Simulation summary

We ran HSE06 on a neutral Al interstitial in BaZnAl3 in I4mm (45-atom cell, from the pure elements) (remark: doubtful: it includes the strain energy of another functional's geometry) and found that its defect formation energy is 1.46 eV. We ran HISS on a thin film exposing the (100) face of MgHfBi (~11 Å slab cut parallel to the {110} planes of the tetragonal parent structure) and found that its density of states N(E) averaged over approximately E_F ± 0.2 eV is 0.320 states/eV per atom. We ran MS-B86bl on Sn on the Ge site in ordered Ge₀.₁₂₅Si₀.₈₇₅ in No. 31 (1 out of 4) (remark: doubtful: the cell isn't fully relaxed) and found that its energy of substitution is 0.62 eV. When In₂Se₅ in No. 87 is calculated with r2SCAN50, the calculated widest DOS gap near the Fermi level E_F is 4.138 eV and the calculated E_gap (HOMO-LUMO) is 4.138 eV. We ran HSE06 on BaSrAg₂Sb₂Se₆ in No. 6 and found that its volume is 27.7 Å3/atom. We ran PBEsol on neutral Ta on the Cr site in Ta₃CrAl₂C₂ in No. 156 (32-atom supercell) and found that its density of states N(E) averaged over approximately E_F ± 0.4 eV is 0.436 states/eV per atom. We ran r²SCAN on AuCu₂Sn₃ in No. 148 and found that its calculated VBM–CBM gap is 0.00 eV. When Se on the B site in AlB2-type manganese diboride in No. 191 (1 out of 16) is calculated with HSE06, the density of states N(E) averaged over approximately E_F ± 0.4 eV is 0.184 states/eV per atom, the spin polarization P close to the Fermi level is 0.19 %, the net spin magnetic moment per cell is 1.162 Bohr magnetons and the maximum atom-resolved spin moment is 4.104 Bohr magnetons.